formula  symmetry  case  theory  result
orthorhombic Y5HfIr6  Cmmm  Mössbauer hyperfine parameters of 193Ir  r2SCAN meta-GGA  mean isomer shift against Ir metal 1.31 mm/s
monoclinic Li3LaY2Se6  C2/m  -  r2SCAN meta-GGA  hole mass (normal to the ab plane) 0.39 m_e; hole mass (along b) 2.1 m_e; hole mass (along a) 2.1 m_e
monoclinic C9H4N2O4Pb  P2_1/c  -  r²SCAN+rVV10  field gradient Vzz (Pb) -22.5 ×10²¹ V/m²; field gradient's asymmetry (Pb) 0.31
Li6OsO6  R-3  -  r2SCAN meta-GGA  nearest neighbours (Li–O) 1.93 Å; nearest neighbours (Os–O) 1.93 Å
YAuOTe  Cmme  -  r²SCAN shifted to the HSE06 gap  calculated onset above band gap 0.79 eV; onset of direct absorption at 10 per μm 2.19 eV; direct absorption at 589 nm 8.5 per μm; efficiency of an ideal solar cell 0.5 μm thick by direct absorption 14.5 %
HfPt5Zn2  I4/mmm  -  r2SCAN meta-GGA  colour CIELAB (L*) 77; colour CIELAB (a*) 1; colour CIELAB (b*) -7; colour CIELAB (C*) 7
trigonal YbAl2Si2  P-3m1  -  r2SCAN meta-GGA  mean Bader charge (Yb) 1.40 e; mean Bader charge (Al) 1.84 e; mean Bader charge (Si) -2.54 e
rhombohedral PdTcF6  R-3  -  r2SCAN meta-GGA  magnetisation 0.11 T
cubic HfZr3C4  Pm-3m  -  r2SCAN meta-GGA  mean Bader basin volume (Hf) 11.5 Å³; mean Bader basin volume (Zr) 11.4 Å³; mean Bader basin volume (C) 14.4 Å³
hexagonal RbZnBe3F9  P-6c2  -  HSE06 hybrid DFT  calculated band gap 8.81 eV
Hf2GeAs  P4/mmm  -  r2SCAN meta-GGA  shear modulus 74.9 GPa; Young's modulus 188 GPa; Poisson ratio 0.26; density 10.6 g/cm³; hydrostatic bulk modulus 129 GPa; universal anisotropy index 1.4
HgCdTe2  R3m  -  r²SCAN+rVV10  mean Bader charge (Hg) 0.18 e; mean Bader charge (Cd) 0.60 e; mean Bader charge (Te) -0.39 e